Compound & Space group & Theory & V/N [Å³ per atom] \\
\hline
NbCoBe4 & Cmmm & r²SCAN & 10.0 \\
KNaS & P$\bar{6}$2m & r²SCAN & 25.1 \\
Ca$_{2}$I$_{6}$Lu & P2/m & r²SCAN+rVV10 & 38.6 \\
MnFeIr2 & P4/mmm & PBE & 13.2 \\